First-principles data

Crystal	Symmetry	Case	Method	Remark	Result
α-quartz SiO2	P3_221, no. 154	Al(Si)-V(O) associate, spin-polarized, total moment 0 μB at charge state +1 and 1 μB at charge state 0, not the lowest-energy structure but a metastable one at charge state +1	DFT-HSE06	it has rearranged away from the named sites; one charge is never the lowest (negative U); such energies were too low in their lab check	vertical emission energy if radiative (electron capture at charge +1) 1.22 eV; vertical photoionization energy (electron release from charge 0) 7.07 eV; vertical emission energy if radiative (hole capture at charge 0) 0.75 eV; vertical photoionization energy (hole release from charge +1) 6.61 eV
monoclinic ZrO2	-	N(O), O site with 3 Zr ligands, mean bond length 2.09 Å, net spin moment 1 μB when the charge is +4 and 0 μB when it is +3, metastable geometry at charge +3	DD-r2SCAN	it has rearranged away from the named sites; one charge is never the lowest (negative U); the host also self-traps holes; such values missed their lab check	vertical emission energy if radiative (hole capture at charge +3) 0.42 eV; vertical photoionization energy (hole release from charge +4) 4.04 eV
cubic Sc2O3	-	N(O), N↑ − N↓ equivalent to 2 μB at q = +3 and 1 μB at q = +2	DFT-r2SCAN	one charge is never the lowest (negative U); such energies were too low in their lab check	vertical emission energy if radiative (electron capture at charge +3) 2.78 eV; vertical photoionization energy (hole release from charge +3) 1.65 eV
diamond-cubic Ge	Fd-3m, no. 227	As(Ge)-P(Ge) associate, spin-polarized, total moment 1 μB at charge state +1 and 0 μB at charge state 0, not the lowest-energy structure but a metastable one at charge state 0	HISS	the pair isn't bound at some charges; such values missed their lab check	vertical emission energy if radiative (electron capture at charge +1) 0.30 eV; vertical photoionization energy (electron release from charge 0) 0.68 eV; vertical emission energy if radiative (hole capture at charge 0) 0.38 eV; vertical photoionization energy (hole release from charge +1) 0.77 eV
rutile SnO2	-	Co(Sn), spin-polarized, total moment 3 μB at charge state 0 and 4 μB at charge state -1, not the lowest-energy structure but a metastable one at charge state 0	DFT-HSE06	a lower electronic state was found; such energies were too low in their lab check	vertical emission energy if radiative (electron capture at charge 0) 1.07 eV; vertical photoionization energy (electron release from charge -1) 2.81 eV; vertical emission energy if radiative (hole capture at charge -1) 0.05 eV; vertical photoionization energy (hole release from charge 0) 1.79 eV
θ-Al2O3	-	H(i), N↑ − N↓ equivalent to 1 μB at q = 0 and 0 μB at q = -1	DFT-HSE06	one charge is never the lowest (negative U); such energies were too low in their lab check	vertical emission energy if radiative (electron capture at charge 0) 0.53 eV; vertical photoionization energy (electron release from charge -1) 5.43 eV; vertical emission energy if radiative (hole capture at charge -1) 1.15 eV; vertical photoionization energy (hole release from charge 0) 6.05 eV
zinc-blende AlAs	F-43m	Al on As's site, net spin 2 μB at charge 0 and 1 μB at charge -1	DD-r2SCAN	such values missed their lab check	vertical emission energy if radiative (electron capture at charge 0) 0.77 eV; vertical photoionization energy (electron release from charge -1) 1.38 eV; vertical emission energy if radiative (hole capture at charge -1) 0.97 eV; vertical photoionization energy (hole release from charge 0) 1.58 eV
bixbyite In2O3	Ia-3, no. 206	Mg(In)-V(In) associate, 6-fold O-coordinated In site (mean distance 2.18 Å) and 6-fold O-coordinated In site (mean distance 2.19 Å), total magnetic moment 4 μB for q = +2 and 3 μB for q = +1	HISS	the same atoms are lower as another defect; such values missed their lab check	vertical emission energy if radiative (electron capture at charge +2) 1.33 eV